DFT results

Task: estimate the r²SCAN result for lanthanum zirconium iridium germanide (La$_{2}$ZrIr$_{3}$Ge$_{4}$) (space group P$\bar{4}$m2, #115).
Answer: theoretical E$_{g}$ (with SOC) 0.00 eV

Task: estimate the r²SCAN result for Ti$_{2}$Ni$_{2}$RhPtAl$_{2}$ (space group P$\bar{4}$m2, #115).
Answer: theoretical E$_{g}$ (with SOC) 0.00 eV